First-principles data

| formula | symmetry | system | functional | result |
|---|---|---|---|---|
| Zr2Ni | I4/mcm | - | DFT-LDA | density of electronic states g(E) within roughly 0.2 eV on either side of the Fermi level 0.977 states/eV per atom |
| TiTaNb2 | P4mm, No. 99 | - | DFT (PBE) | density of electronic states g(E) within roughly 0.2 eV on either side of the Fermi level 1.662 states/eV per atom; average vF 3.871 10⁵ m/s |
| YAg2 | I4/mmm, No. 139 | at the lattice parameters of ScAg2 | DFT (PBEsol) | density of electronic states g(E) within roughly 0.2 eV on either side of the Fermi level 0.376 states/eV per atom; average vF 6.089 10⁵ m/s |
| hcp Mg | P63/mmc | +1.5% biaxial strain in the (0001) plane | r2SCAN meta-GGA | density of electronic states g(E) within roughly 0.2 eV on either side of the Fermi level 0.393 states/eV per atom; average vF 9.297 10⁵ m/s; ħω_p (directional average) 7.361 eV; in-plane Drude plasma frequency 7.285 eV; c-axis Drude plasma frequency 7.511 eV; direction-averaged ρλ 10.62 10⁻¹⁶ Ω m² |
| MoTiC2 | P-3m1 | - | DFT-LDA | density of electronic states g(E) within roughly 0.2 eV on either side of the Fermi level 0.505 states/eV per atom; average vF 3.081 10⁵ m/s |
| SiC | P63/mmc, No. 194 | - | PBE+D3 | density of electronic states g(E) within roughly 0.2 eV on either side of the Fermi level 0.106 states/eV per atom |
| D022 NbPd3 | I4/mmm, No. 139 | +3.6% [001]/[110] shear strain | BLYP | density of electronic states g(E) within roughly 0.2 eV on either side of the Fermi level 0.499 states/eV per atom; average vF 4.546 10⁵ m/s |
| CsCl-type PdBe | - | - | DFT (PBE) | density of electronic states g(E) within roughly 0.2 eV on either side of the Fermi level 0.419 states/eV per atom; average vF 6.009 10⁵ m/s; Hill shear modulus 65.11 GPa; aggregate Young's modulus Y (VRH) 173.9 GPa; elastic stiffness constant C11 241.5 GPa; elastic stiffness constant C12 142.9 GPa |